Task: estimate the HSE06 + spin-orbit coupling result for holes in Sc2TiO5 [#63].
Answer: peak relaxation-time-normalized power factor at 300 K 12 ×10¹⁰ W/(m K² s), peak relaxation-time-normalized power factor at 600 K 29 ×10¹⁰ W/(m K² s) and peak relaxation-time-normalized power factor at 900 K 40 ×10¹⁰ W/(m K² s)

Q: What does r2SCAN + spin-orbit coupling give for holes in Ge-fresnoite (Ba2TiGe2O8) [#100]?
A: The peak relaxation-time-normalized power factor at 300 K is 18 ×10¹⁰ W/(m K² s), the peak relaxation-time-normalized power factor at 600 K is 20 ×10¹⁰ W/(m K² s) and the peak relaxation-time-normalized power factor at 900 K is 19 ×10¹⁰ W/(m K² s).

Task: estimate the HSE06 + spin-orbit coupling result for holes in TlPt2Se3 [#164].
Answer: maximum PF/τ at 300 K with a Seebeck coefficient of at least 100 μV/K in magnitude 17 ×10¹⁰ W/(m K² s)

Q: What does r2SCAN + spin-orbit coupling give for electrons in Pt2Sc2O7 [#227]?
A: The peak relaxation-time-normalized power factor at 300 K is 8.5 ×10¹⁰ W/(m K² s), the peak relaxation-time-normalized power factor at 600 K is 21 ×10¹⁰ W/(m K² s) and the peak relaxation-time-normalized power factor at 900 K is 33 ×10¹⁰ W/(m K² s).

Q: What does r2SCAN + spin-orbit coupling give for holes in BaSb2B4O12 [C2/c] (remark: The holes are so heavy that they may hop rather than move in bands, which the calculation assumes)?
A: The peak relaxation-time-normalized power factor at 300 K is 5.4 ×10¹⁰ W/(m K² s), the peak relaxation-time-normalized power factor at 600 K is 7.2 ×10¹⁰ W/(m K² s) and the peak relaxation-time-normalized power factor at 900 K is 7.2 ×10¹⁰ W/(m K² s).

Q: What does HSE06 + spin-orbit coupling give for holes in Sr6Mg7H26 [#12]?
A: The peak relaxation-time-normalized power factor at 300 K is 9.7 ×10¹⁰ W/(m K² s), the peak relaxation-time-normalized power factor at 600 K is 14 ×10¹⁰ W/(m K² s) and the peak relaxation-time-normalized power factor at 900 K is 16 ×10¹⁰ W/(m K² s).

Q: What does r2SCAN + spin-orbit coupling give for holes in MgCdTeSe [#24]?
A: The maximum PF/τ at 300 K with a Seebeck coefficient of at least 100 μV/K in magnitude is 7.8 ×10¹⁰ W/(m K² s).

Task: estimate the HSE06 + spin-orbit coupling result for electrons in K2PdSe2 [#71].
Answer: peak relaxation-time-normalized power factor at 300 K 24 ×10¹⁰ W/(m K² s), peak relaxation-time-normalized power factor at 600 K 48 ×10¹⁰ W/(m K² s) and peak relaxation-time-normalized power factor at 900 K 70 ×10¹⁰ W/(m K² s)